DFT results

compound & symmetry & system & functional & remark & result & experimental value \\
\hline
Hf2WB6 & R-3m & - & r²SCAN & - & enthalpy of formation -0.74 eV atom⁻¹ & - \\
Fe2CoSn3 & No. 65 & - & r²SCAN & - & shear modulus 50 GPa; tensile modulus 127 GPa & - \\
La5Sc & No. 63 & (132) surface plane & LDA & - & WF 3.28 eV & - \\
Mg2Be6Te3Se5 & No. 6 & - & r2SCAN+rVV10 & - & shear modulus 33 GPa; tensile modulus 85 GPa & - \\
YGe3 & Cmcm & - & LDA & - & magnetic moment per atom 0.00 Bohr magnetons per atom & - \\
Pd5Cd & No. 12 & - & r²SCAN & the magnetic order is undecided & magnetic moment per atom 0.09 Bohr magnetons per atom & - \\
LiGdHg7Zn7Se8S8 & No. 8 & - & r2SCAN+rVV10 & - & volume 24.2 Å3/atom & - \\
Rb2AgPbBiTe4 & No. 156 & - & r2SCAN+rVV10 & - & volume 36.2 Å3/atom & - \\
ruthenium tetroxide & No. 217 & - & r²SCAN & - & density ρ 3.05 g/cm3; decomposition energy (negative if stable) 64 meV atom⁻¹; cohesive energy (E_coh) 4.20 eV atom⁻¹ & RuO4 (orthorhombic): density = 3.29 g/cm³ (294 K) \\
LaZr2N3 & No. 194 & - & r²SCAN & - & density ρ 7.34 g/cm3; decomposition energy (negative if stable) 20 meV atom⁻¹; cohesive energy (E_coh) 6.76 eV atom⁻¹; electronic DOS g(EF) 0.25 per eV per atom & - \\
K2Au3Te3 & No. 155 & - & r²SCAN & - & magnetic moment per atom 0.00 Bohr magnetons per atom & - \\
(CO2)(TeF6) & Cmmm & - & r2SCAN+rVV10 & - & self-trapping energy for holes 0.28 eV; hole polaron level above the VBM 0.61 eV & - \\
B2 rhodium aluminide & No. 221 & (211) surface plane & r²SCAN & - & surface energy per unit area 2.29 J m⁻² & - \\
Ti4C3N & No. 139 & - & r²SCAN & - & volume 9.9 Å3/atom & - \\
Mn8Ru6Si4Bi5 & No. 65 & - & r²SCAN & - & maximum local magnetic moment 3.82 Bohr magnetons; net magnetization 0.00 T; magnitude of the spin polarization at the Fermi level 0.00 %; energy change from FM to the most stable non-FM ordering -18 meV per magnetic atom & - \\
Cu3AsS4 & No. 215 & - & r²SCAN & - & density ρ 4.50 g/cm3; decomposition energy (negative if stable) 37 meV atom⁻¹; cohesive energy (E_coh) 3.57 eV atom⁻¹; electronic DOS g(EF) 0.24 per eV per atom & Cu3AsS4 (enargite, Pmn21): density = 4.4 g/cm³ (X-ray cell) \\
TiIr & No. 63 & - & r²SCAN & - & calculated bandgap energy 0.00 eV & TiIr (phase not stated): band gap = 0 eV (a metal, no gap) \\
Mn2SbAs & P-6m2 & - & r²SCAN & - & enthalpy of formation -0.30 eV atom⁻¹ & - \\
Ca2NiPdGe2 & No. 115 & - & r²SCAN & - & shear modulus 33 GPa; tensile modulus 86 GPa & - \\
MgHg2Te3 & No. 156 & - & r2SCAN+rVV10 & - & volume 34.3 Å3/atom & - \\
HgSn11Se22 & No. 2 & - & r2SCAN+rVV10 & - & calculated bandgap energy 0.00 eV & - \\
palladium disulfide & No. 14 & - & r2SCAN+rVV10 & - & shear modulus 25 GPa; tensile modulus 63 GPa & - \\
Zr2Ni6Rh & No. 12 & (11-2) surface plane & r²SCAN & - & surface energy per unit area 2.39 J m⁻² & - \\
sodium orthotitanate & No. 63 & (111) surface plane & r²SCAN & - & surface energy per unit area 0.60 J m⁻² & - \\
Al2TeO6 & No. 136 & - & r2SCAN+rVV10 & - & volume 9.6 Å3/atom & - \\
FeW4(N2)2(N3)22Br & No. 1 & - & r2SCAN+rVV10 & - & magnetic moment per atom 0.01 Bohr magnetons per atom & - \\
GdSc23Te12S24 & No. 25 & - & r2SCAN+rVV10 & - & compression modulus 56 GPa & - \\
K8Ag8Mg8HfSn7O32 & No. 1 & - & r2SCAN+rVV10 & - & volume 13.3 Å3/atom & - \\
MoIn31Sn16Te16 & No. 3 & - & r2SCAN+rVV10 & - & maximum local magnetic moment 2.19 Bohr magnetons; net magnetization 0.00 T; energy change from FM to the most stable non-FM ordering -3 meV per magnetic atom & - \\
MgGa2SnN4 & No. 121 & (102) surface plane & r²SCAN & - & ionisation energy 5.06 eV & - \\
MnFe3N4 & No. 26 & (010) surface plane & r²SCAN & - & surface energy per unit area 1.37 J m⁻² & - \\
Pb2MgZn7Sn2O8 & P1 & - & r2SCAN+rVV10 & - & magnetic moment per atom 0.00 Bohr magnetons per atom & - \\